{"formula": "aluminium nitride (AlN)", "case": "B–C complex (BAl–CN), charge +2, spin 1/2, about Cs symmetry, nucleus: N with 4 Al at 1.86 to 1.93 Å, 3.32 Å from the atom with the most spin, mean of 2 alike", "xc": "r2SCAN on HSE06 geometries", "spin density integrated over the atom's Voronoi cell [electrons]": 0.025}
{"formula": "β-Si3N4 (0001) with surface densities of 6.0 nm⁻² for OH and 6.0 nm⁻² for NH", "case": "surface O atom (bonded to Si, and to Zr of the adsorbate; accepting an H bond from N; 0.1 Å above the adsorbate-free surface's top heavy atom) beside reacted Zr(NEtMe)4 (turned into C12H33N4Zr (with H from the slab, on O)), at a coverage of 0.67/nm²", "xc": "PBEsol ΔSCF on r2SCAN+rVV10 geometries", "remark": "its lab check passed, but had no case like this; the surface is metastable, as it has a lower form; other products may be lower", "O 1s binding energy (referenced to the vacuum level of the adsorbate-free surface, calibrated to one measured line) [eV]": 535.62}